DFT results

Compound & Case & Functional & Remark & Minimum He ion energy to give the threshold recoil [eV] & Minimum Ne ion energy to give the threshold recoil [eV] & Minimum Ar ion energy to give the threshold recoil [eV] & Minimum Kr ion energy to give the threshold recoil [eV] & Minimum Xe ion energy to give the threshold recoil [eV] & Minimum electron energy to give the threshold recoil [keV] \\
\hline
(101̄0) face of GaN with no adsorbed species & recoil ejection of N from the surface, 0.99 nm² slab at 0 K, outermost N launched along the outward normal, 3 bonds to substrate Ga & r²SCAN molecular dynamics & not checked against measurements; a weaker kick sends it skimming sideways, and might free it in the end; from the kinematics of one elastic head-on hit from behind, so not a sputtering threshold & 11.5 & 8.23 & 10.4 & 16.2 & 22.9 & 48.5 \\
initially bare Si(100), with buckled dimers (p(2×2)), then modified (added Br: 13.5 per nm²) & recoil ejection of Br from the surface, kick along the outward normal to the Br atom, which has 1 Br-Si bond to the surface and is outermost, 1.18 nm² cell at 0 K & r²SCAN molecular dynamics & this method missed its lab check on differences between elements' cohesive energies; from the kinematics of one elastic head-on hit from behind, so not a sputtering threshold & 29.4 & 8.29 & 6.01 & 5.34 & 5.68 & 167 \\
hydroxylated monoclinic HfO2(-111), with 2.3 terminal OH, 2.3 bridging OH and 2.3 H2O per nm² & recoil ejection of Hf from the surface, PKA: Hf with 6 Hf–O bonds to the surface, depth from topmost atom: 2.31 Å, direction: outward normal, cell: 1.31 nm², temperature: 0 K & r²SCAN molecular dynamics & not checked against measurements; may be off, as the trajectory didn't conserve energy well; it passes close to another atom; a weaker kick sends it skimming sideways, and might free it in the end; from the kinematics of one elastic head-on hit from behind, so not a sputtering threshold & 237 & 55.6 & 34.0 & 23.3 & 20.8 & 885 \\
initially adsorbate-free Al(111) slab with F added at an areal density of 21.8 nm⁻² & recoil ejection of F from the surface, 0.83 nm² slab at 0 K, outermost F launched along the outward normal, 2 bonds to substrate Al & r²SCAN molecular dynamics & this method missed its lab check on differences between elements' cohesive energies; the fragment may still share charge with the slab where its flight was stopped; from the kinematics of one elastic head-on hit from behind, so not a sputtering threshold & 16.7 & 9.61 & 11.0 & 15.9 & 21.7 & 77.3 \\